Computed values

1. AuIn2 on top of Ge(001): r2SCAN interfacial energy 0.71 J m-2
2. Fm-3m NiO(100) on Fd-3m Si(100): r2SCAN+rVV10 with HSE06 band edges VBO (film relative to the substrate) -1.98 eV, CBO (film relative to the substrate) 1.53 eV
3. rock-salt PaAs(100)/trigonal SrMg2Sb2(0001): r2SCAN+rVV10 shortest distance across the interface 2.61 Å, interface dipole 0.08 eV
4. P213 PtAl(100) on Cmcm Fe3Al2Si4(010): r2SCAN+rVV10 separation work 2.69 J m-2, shortest distance across the interface 2.39 Å, contact potential difference Φ(film) − Φ(substrate) 0.48 eV
5. amorphous Ga0.5Si0.5O1.07N0.46 on InSb: dielectric-dependent PBE0 (remark: a learned potential made the glass; this method failed its lab check) calculated band gap of the dielectric 5.293 eV
6. cubic CdS(110)/tetragonal InGaAs2(100) [zincblende (110)], lattice match 3: r2SCAN+rVV10 separation work 0.55 J m-2, minimum film–substrate interatomic distance 2.32 Å, interface dipole -0.06 eV
7. WSi2 on top of Si(110), with segregated Ti: r2SCAN with HSE06 band edges (remark: this method failed its lab check) Schottky barrier Φn 0.48 eV, Schottky barrier Φp 0.64 eV
8. P63/mmc Ti2AlC(0001) on Fm-3m RbCl(110): r2SCAN+rVV10 shortest distance across the interface 2.52 Å, interface dipole 3.53 eV
9. Cu3Se2 on top of β-Ga2O3(001): r2SCAN with HSE06 band edges (remark: this method failed its lab check) Schottky barrier Φn 1.10 eV, Schottky barrier Φp 3.09 eV
10. junction between Ge0.84375Si0.15625 and Sn0.09375Si0.90625 on a (110) Ge substrate: HSE06+SOC CBO (second layer relative to the first layer) -0.319 eV, VBO (first layer relative to the second layer) 0.325 eV, calculated band gap Eg of the first layer 0.785 eV, calculated band gap Eg of the second layer 0.791 eV
11. β-W(100)/cubic ScB12(100): r2SCAN+rVV10 separation work 6.47 J m-2, shortest distance across the interface 2.28 Å, contact potential difference Φ(film) − Φ(substrate) -0.65 eV
12. InSe(0001) [P63/mmc]/tetragonal Ba2ZrO4(001): r2SCAN+rVV10 separation work 0.30 J m-2, shortest distance across the interface 3.16 Å, interface dipole 0.68 eV
13. cubic Fe4N(110)/cubic Cu3VS4(110): r2SCAN+rVV10 (remark: this method failed a lab check: work of separation) separation work 2.16 J m-2
14. C15 ScNi2(110)/X1-La2SiO5(100) interface: r2SCAN+rVV10 with HSE06 band edges (remark: this method failed a lab check: a barrier's change between two metals on one substrate) Schottky barrier Φn 2.03 eV, Schottky barrier Φp 4.21 eV
15. crystalline Ru3Zr/a-ZrO2 stack, with 7 interfacial O atoms per nm²: r2SCAN (remark: a learned potential made the glass) Φm,vac (separated metal slab) 4.386 eV, W_sep (unrelaxed) 3.243 J m-2
16. a-Zr0.7Si0.3O2/SiGe interface: r2SCAN (remark: a learned potential made the glass; this method failed its lab check) insulator density 4.330 g/cc, electronic contribution to the insulator's dielectric constant 3.728